| Compound | Space group | System | Theory | Result |
|---|---|---|---|---|
| VSe | Cmcm | point defect Fe_V, 1 in every 16 substituted | GGA-PBEsol | substitution energy 1.1 eV |
| RbNaMgO2 | - | slab model of the (001) surface, ~9 Å thick, indexed on the ordered crystal's axes, outermost Rb replaced by Cs | GGA-PBEsol | ionization energy 3.2 eV |
| Hf4ZrS8Te2 | - | two-dimensional (2D) nanosheet | optPBE-vdW | calculated gap between filled and empty levels 0.083 eV |
| CaEuPBr | P2/m | - | MACE-MPA-0 (machine-learned potential) | shear modulus (Hill average) 23.19 GPa; Young's modulus (Hill average) 58.18 GPa; highest zone-centre vibration of the computed cell 263.2 cm⁻¹; energy of mixing from Eu2PBr and Ca2PBr in the R-3m structure 7.616 meV/atom; Poisson's ratio (Hill average) 0.254; longitudinal speed of sound in a polycrystal 4.022 km/s |